Computed values

With r2SCAN+rVV10, we obtain for the (011) face of phosphorus heptabromide (PBr7) (No. 62) (Br termination above 2 Br, from the bulk band edges) an ionisation energy of 6.9 eV.
Calculations on the (010) face of Mg2 O1 Se1 (No. 59) (Mg2 O1 Se1 termination above Mg2 O1 Se1, from the bulk band edges) with HSE yield an ionisation energy of 5.0 eV.
Calculations on the (001) surface of K2PaF7 (C2/c) (ending in half a plane of F over half a plane of F and F, from the bulk band edges) with r²SCAN yield an ionisation energy of 9.5 eV.
Calculations on the (110) face of rock salt aluminum nitride (a half layer of AlN termination above AlN, from the bulk band edges) with r²SCAN yield an ionisation energy of 5.2 eV. In experiments on AlN (P63mc), the ionisation energy is 9.5 eV (air-exposed epitaxial film, unchanged after sputter and anneal, synchrotron ARUPS).
With HSE, we obtain for the (110) face of Cu1 Ga1 Mg2 S4 (No. 121) (Mg2S2 termination above CuGaS2, from the bulk band edges) an ionisation energy of 6.2 eV.
Calculations on the (10-1) face of C10H12FeN6O2PdS4 (No. 2) (N (out of CHN) termination above a half layer of H, a half layer of C, H, C, H (out of CHN), HS and O, from the bulk band edges) with HSE yield an ionisation energy of 5.7 eV.
Calculations on the (111) face of Bi2 O4 Pd1 (No. 130) (a half layer of Bi termination above O, O, BiPdO, O, a half layer of Bi and O, from the bulk band edges) with r²SCAN yield an ionisation energy of 3.6 eV.
With r²SCAN, we obtain for the (10-10) face of Al1 La3 Ni1 S7 (No. 173) (a half layer of Ni termination above S, from the bulk band edges) an ionisation energy of 5.6 eV.
Calculations on the (10-2) face of As1 Sb3 Se6 (No. 11) (Se termination above Se and SbAsSe3, from the bulk band edges) with r2SCAN+rVV10 yield an ionisation energy of 4.9 eV.
Calculations on the (110) face of wurtzite-derived beryllium silicon nitride (BeN termination above BeN and SiN, from the bulk band edges) with r²SCAN yield an ionisation energy of 7.7 eV.
Calculations on the (001) surface of PbZrO4 (I41/a) (ending in 2 O over PbZr, from the bulk band edges) with r²SCAN yield an ionisation energy of 7.4 eV.
With r²SCAN, we obtain for the (01-12) face of chromium carbodiimide (Cr2(CN2)3) (No. 167) (N termination above C, from the bulk band edges) an ionisation energy of 6.2 eV.
With r2SCAN+rVV10, we obtain for the (100) face of ordered InAs0.75P0.25 (No. 25) (In2As2 termination above In2AsP, from the bulk band edges) an ionisation energy of 5.2 eV.
Calculations on the (101) surface of BeSnSb2 (I-42d) (ending in half a plane of Sb over Be, from the bulk band edges) with HSE yield an ionisation energy of 4.5 eV.
With r2SCAN+U+rVV10, we obtain for the (011) face of MnSeO4·5H2O (No. 2) (O (out of OH) termination above a half layer of H, H (out of OH) and H, from the bulk band edges) an ionisation energy of 6.1 eV.
Calculations on the (201) face of O8 Te3 Zn2 (No. 15) (Te termination above O, O, 2 O and Zn, from the bulk band edges) with r²SCAN yield an ionisation energy of 6.4 eV.
Calculations on the (201) face of downeyite (selenium dioxide) (O termination above Se, from the bulk band edges) with r2SCAN+rVV10 yield an ionisation energy of 7.7 eV.
Calculations on the (010) surface of CuZrF6 (P-1) (ending in F over 2 F, from the bulk band edges) with HSE yield an ionisation energy of 10.0 eV.
Calculations on the (11-1) face of thulium tantalate (TmTaO4) (No. 13) (O termination above 2 O, from the bulk band edges) with r²SCAN (remark: 4f levels left out) yield an ionisation energy of 7.7 eV.
With HSE, we obtain for the (001) face of Cs1 O5 Se1 V1 (No. 4) (O termination above Se and O, from the bulk band edges) an ionisation energy of 8.1 eV.
With HSE, we obtain for the (10-2) face of B1 N1 O1 Sr1 (No. 14) (O termination above B, from the bulk band edges) an ionisation energy of 5.4 eV.
With HSE, we obtain for the (101) surface of Ag5(PO4)Te (P4/nmm) (ending in 2 O over O, from the bulk band edges) an ionisation energy of 5.8 eV.
Calculations on the (100) face of Ag2 Ca1 F8 Zr1 (No. 82) (F termination above F and 2 F, from the bulk band edges) with HSE yield an ionisation energy of 7.4 eV.
With HSE, we obtain for the (10-1) face of Ba1 In1 Nd1 O4 (No. 14) (O termination above O and BaInO, from the bulk band edges) (remark: 4f levels left out) an ionisation energy of 6.1 eV.